Simulation summary

GaVMo3S8 (gallium vanadium molybdenum sulfide) (R3m) | r2SCAN meta-GGA | electron effective mass m* 4.90 m_0